Calculations on MgHf3Pt2 (P4/mmm) with LDA yield an average DOS within approximately ±0.2 eV of the Fermi level of 0.805 states/eV per atom. With WC, we obtain for ZnPbTi4N2 (P-6m2) an average DOS within approximately ±0.2 eV of the Fermi level of 0.617 states/eV per atom. With PBEsol, we obtain for Nb5Cu2 (I4/mmm) a mean atomic volume of 16.0 Å^3/atom. Calculations on CaRhCoP2 (I-4m2) with r2SCAN yield a mean atomic volume of 15.0 Å^3/atom. Calculations on Ru5InAl4 (P4/mmm) with r2SCAN yield a bulk modulus B0 of 211 GPa. Experimentally, unstrained BaZrO3 (cubic perovskite, Pm-3m) has a smallest direct gap of 5.3 eV (Gamma-Gamma). Calculations on BaZrO3 (Pm-3m) (on the lattice of BaNpO3) with r2SCAN yield a calculated min. direct gap of 3.663 eV. Calculations on Ba3Nb2HfO9 (P-3m1) with SevenNet-0 (machine-learned potential) yield a bulk modulus B0 of 156 GPa. Calculations on HfFe5 (F-43m) ((001)-plane biaxial strain: -2%) with LDA yield a total magnetic moment per atom of 1.46 μ_B/atom. Calculations on AgAlSTe (I212121) with PBEsol yield an enthalpy of formation of -0.49 eV per atom. Calculations on InGa2BSb4 (R3m) (at 4 gigapascals) with r²SCAN+SOC yield an average DOS within approximately ±0.2 eV of the Fermi level of 0.055 states/eV per atom. Calculations on CdZnSSe (R3m) (+2.25% shear, axes [1-100] and [0001]) with PET-MAD-S 1.6 (machine-learned potential) yield an E_strain of 0.676 meV per atom and a shear component of the stress tensor of 0.402 GPa. With SevenNet-0 (machine-learned potential), we obtain for KVHFCl2 (Pmmm) a minimum optical phonon frequency ω_min at the Γ point (imaginary modes negative) of 42.12 cm⁻¹. With r2SCAN, we obtain for Ga5AlP2Sb4 (C2) a mean atomic volume of 25.7 Å^3/atom. With HSE06, we obtain for Sr2CdSeO6 (Fm-3m) (with the lattice vectors of Ba2CdSeO6) an average nearest-neighbour interatomic distance of 2.074 Å and a mean bond length between the Sr site and its 12 nearest neighbours of 2.896 Å. With r2SCAN, we obtain for In5AsSb4 (Cmmm) a mean atomic volume of 28.0 Å^3/atom. Calculations on Ta7V (Pmmm) ((100)-plane biaxial strain: -0.8%) with r2SCAN yield a mean atomic volume of 17.4 Å^3/atom. With mBEEF, we obtain for monoclinic ferrocene (C10H10Fe) (at 4 gigapascals) a CBM effective mass of 3.00 m_0. Calculations on Ni3In2Te2 (C2/m) (with the lattice vectors of Ni3Bi2Te2) with PBEsol yield a calculated band-gap energy of 0.00 eV. Calculations on MgNbCo2 (Fm-3m) with PBEsol yield an enthalpy of formation of -0.07 eV per atom. Calculations on Ti4N3 (I4/mmm) with GFN1-xTB (tight binding) yield a C44 of 85.75 GPa, a Poisson's ratio (Voigt–Reuss–Hill average) of 0.349, a polycrystalline longitudinal elastic wave velocity vl of 7.634 km s⁻¹, a transverse acoustic velocity vT in polycrystalline form of 3.673 km s⁻¹ and a Debye temperature derived from elastic moduli of 561.4 K. Calculations on K2FeFCl4 (P4/mmm) with r2SCAN (remark: not the ground state; doubtful) yield a reciprocal of the direction-averaged inverse hole effective mass of 1.686 m_0. Calculations on Fe3Rh5 (P4/mmm) with PBEsol yield a volumetric mass density of 11.21 g/cc, an average nearest-neighbour interatomic distance of 2.560 Å, an a-axis lattice constant of 2.649 Å, a unit-cell edge length c of 14.40 Å and a mean bond length between the Fe site and its 12 nearest neighbours of 2.593 Å. Calculations on Cd6Be2Se5Te3 (P3m1) with PET-OMAD-S (machine-learned potential) yield a bulk modulus B0 of 49 GPa. With HSE06, we obtain for ZnGa2SiO6 (P-6m2) (at 8 gigapascals) a calculated band-gap energy of 0.38 eV.